Calculated properties

Crystal & Space group & Case & Theory & Result \\
\hline
TiNb & Pm$\bar{3}$m, no. 221 & - & RPA@r2SCAN & formation enthalpy 0.1 eV per atom \\
TaO & R-3m & - & r2SCAN meta-GGA & cell length a 2.803 Å; c lattice constant 9.689 Å; mass density 14.88 g/cc; mean nearest-neighbor separation 2.286 Å \\
Y$_4$CNO$_2$ & I4/mmm, no. 139 & cell parameters taken from Sc$_4$CNO$_2$ & OFR2 & density of electronic states g(E) within roughly 0.2 eV on either side of the Fermi level 0.178 states/eV per atom \\
Cs$_4$Ca$_2$TeS$_3$ & Cm, no. 8 & - & DFT (PBEsol) & mean clamped-ion dielectric constant 3.798; static refractive index n(0) averaged over directions 1.949 \\